PBEsol on HSE06 geometries run on monoclinic ZrO2, nearest-neighbor N_O–Al_Zr pair, charge +1, spin 1/2, on the O site with 3 Zr at a mean 2.09 Å, about C1 symmetry, nucleus: Zr with 6 O at 2.03 to 2.30 Å and 1 N at 2.24 Å, 2.24 Å from the atom with the most spin (remark: this charge is never the stable one; the isotropic part lacks core polarization) finished: ⁹¹Zr anisotropic hyperfine coupling constant b (A∥ = a + 2b) = 0.56 MHz